Crystal & Space group & Theory & Remark & Formation energy from the elements [eV per atom] & experiment \\
\hline
Ba$_2$SrNb$_2$O$_8$ & R$\bar{3}$m & r2SCAN+D3(BJ) & doubtful: it includes the strain energy of another functional's geometry & -3.16 & - \\
HfSnO$_4$ & Pmn2$_1$ & MACE-MPA-0 (machine-learned potential) & - & -2.52 & - \\
IrGe$_2$ & Fm$\bar{3}$m & rVV10 & doubtful: it includes the strain energy of another functional's geometry & -0.14 & - \\
Zr2W2C3 & Imm2 & PET-OMat-S (machine-learned potential) & - & -0.39 & - \\
Hg$_2$MgZn$_3$S$_6$ & Cm & hybrid DFT (HSE06) & - & -0.81 & - \\
PdCu3 & P63/mmc & DFT (r2SCAN) & - & -0.10 & - \\
LaSeF & P6$_3$/mmc & DFT (PBEsol) & - & -3.02 & - \\
In$_4$SnS$_3$ & I4/mmm & DFT (r2SCAN) & - & -0.44 & - \\
Zr$_2$PdSb$_3$ & P$\bar{4}$m2 & PET-OMAD-S (machine-learned potential) & - & -0.66 & - \\
ScZrInGa & P4mm & SevenNet-l3i5 (machine-learned potential) & doubtful: it relaxed to a cell whose proportions differ from the given one's by over 8% & -0.51 & - \\
AuGaSeS & C2 & SevenNet-l3i5 (machine-learned potential) & - & -0.39 & - \\
Ti4GaPb & P-6m2 & PET-MAD-S 1.6 (machine-learned potential) & - & -0.26 & - \\
Ag$_2$HgGeS$_2$Te$_2$ & Fmm2 & PET-OMat-S (machine-learned potential) & - & -0.15 & - \\
BaCO3 & Ama2 & DFT-LDA & doubtful: it includes the strain energy of another functional's geometry & -2.45 & BaCO3 (witherite, Pnma): formation enthalpy -1216.3 kJ/mol (298 K) \\
Ba$_4$PI$_2$Br$_3$ & Cm & DFT-LDA & doubtful: it includes the strain energy of another functional's geometry & -2.03 & - \\
Ca$_2$LaBiO$_6$ & C2/m & DFT (PBEsol) & - & -2.41 & - \\
NiSi2 & Fm-3m & DFT (r2SCAN) & - & -0.35 & formation enthalpy -86.5 kJ/mol (298 K) \\
ZnZr$_2$N & R$\bar{3}$m & DFT (r2SCAN) & - & -1.08 & - \\
SnS$_2$ & Pa$\bar{3}$ & DFT (PBEsol) & - & -0.23 & SnS2 (berndtite, P-3m1): formation enthalpy -36.7 kcal/mol \\
CuInSn & F$\bar{4}$3m & vdW-DF3-opt1 & doubtful: it includes the strain energy of another functional's geometry & -0.01 & - \\
CaZn$_2$SiAs & I4mm & PET-OMat-S (machine-learned potential) & - & -0.33 & - \\
VH & Cccm & DFT-LDA & - & -0.40 & - \\
LaRu$_2$B$_2$ & I4/mmm & PET-OMAD-S (machine-learned potential) & - & -0.39 & - \\
ZnSnSeO$_6$ & P312 & DFT-LDA & - & -1.32 & - \\
ordered InAs$_{0.25}$Sb$_{0.75}$ & P3m1 & DFT-LDA & - & -0.11 & - \\
Mg2AuAlTe4 & I-42m & PBEsol+D3(BJ) & - & -0.43 & - \\
ScPt2Zn & P4/mmm & optB88-vdW & - & -1.00 & - \\
Mg2SnGeN4 & Pc & DFT (PBEsol) & doubtful: two programs disagree under PBEsol & -0.55 & - \\
Ba$_2$HfTaO$_6$ & P4/mmm & DFT (PBEsol) & - & -3.19 & - \\
Mg$_4$AsSe$_2$Cl & I4/mmm & WC & doubtful: it includes the strain energy of another functional's geometry & -1.15 & - \\
KLaAg$_2$I$_6$ & R3 & PBEsol+D3(BJ) & doubtful: it includes the strain energy of another functional's geometry & -1.21 & - \\
NbSnS$_2$Se$_2$ & P$\bar{3}$m1 & SG4 & doubtful: it includes the strain energy of another functional's geometry & -0.62 & - \\